With perturbation theory (r2SCAN), we obtain for CsNaSn2Sb2 in P3m1, No. 156 (temperature: 600, bands: hse06, carriers: electrons, doping: 19) an electronic contribution to the dielectric constant as entered in AMSET of 11.0.
With DFT (r2SCAN), we obtain for PtGeO4 in P2/m, No. 10 an E_form of -1.18 eV per atom.
Calculations on Hf6NbN7 in R3m with DFT (r2SCAN) yield a cell volume per atom of 11.5 Å³/atom.
With r2SCAN+rVV10, we obtain for the Bi4PtTe3(10-14) surface in R3m, No. 160 an E_surf of 0.39 J/m2.
Calculations on GeSbTe3 in Pc with hybrid DFT (HSE06) yield a calculated direct gap E_g^dir of 1.79 eV, a mass per unit volume of 5.02 g cm⁻³ and a formation energy with respect to competing phases of 35 meV per atom.
With vdW-DF3-opt2, we obtain for BaPtAl in P63/mmc, No. 194 a mass per unit volume of 7.43 g cm⁻³ and a N(E_F) of 0.812 per eV per atom.
Calculations on ScO2 in Immm, No. 71 with DFT (r2SCAN) yield a calculated band gap of 3.63 eV.
Calculations on Cs2Tl8Al10HfGe9O40 in P-4, No. 81 with hybrid DFT (HSE06) (remark: without LO-TO splitting) yield a highest optical phonon frequency at Γ of 976 cm^-1.
Calculations on YInSe2 in R-3m, No. 166 with r2SCAN+rVV10 yield a total magnetic moment per atom of 0.00 Bohr magnetons per atom.
Calculations on Ga2SnS3 in P3m1, No. 156 with r2SCAN+rVV10 with independent particles and HSE06's gap, where absorption reaches 1 per μm (remark: by direct transitions alone, 0.76 eV above the indirect gap) yield a photon energy at α = 1 × 10⁴ cm⁻¹ of 2.71 eV.
With r2SCAN+rVV10, we obtain for Sr3Ag8TiNb3O13 in P4/nmm, No. 129 an optical transmission window width above the lowest-energy plasmon of 1.06 eV, a spectral bandwidth of optical hyperbolicity of 0.87 eV, a chroma C* of 63, a L* colour parameter of 63, an a* value of 14 and a b* (yellowness/blueness) of 61.
Calculations on Ti3Cu2O in P4132, No. 213 with r2SCAN, for the best-conducting or the mean polarisation (remark: above a zero of ε1 at 1.83 eV that is too damped to count) yield a lowest plasmon energy (best-conducting or mean polarization) of 13.89 eV.
With hybrid DFT (HSE06), we obtain for InZrS3 in P-31m, No. 162 a calculated band gap of 0.18 eV.
With DFT (r2SCAN), we obtain for CoZn in I41/amd a cell volume per atom of 12.1 Å³/atom.
Calculations on Ti6C5 in C2/m, No. 12 with DFT (r2SCAN) yield a modulus of rigidity (G) of 173 GPa and a tensile modulus of 408 GPa.
With DFT (r2SCAN), we obtain for SrGe(BO3)2 in R-3, No. 148 a cell volume per atom of 10.8 Å³/atom.